Computed values

r2SCAN run on amorphous InGaZnO4 (cooled at 270 K/ps), O atom (bonded to 2 In and 1 Zn; 3.73 Å from the defect) at interstitial H (charge +1; as a hydroxyl; nearest metals Zn at 2.4 Å, Zn at 2.6 Å, In at 2.7 Å, Ga at 3.0 Å and In at 3.0 Å) (remark: such values missed their lab check; a learned potential made the glass; includes a lasting rearrangement of the glass) finished: ¹⁷O quadrupole coupling constant (C_Q) = 3.65 MHz, electric-field-gradient (EFG) asymmetry η = 0.33